First-principles data

At the MEAM (force field) level, Mn3Fe2Co2 (space group Cm) shows a bulk modulus B of 161 GPa.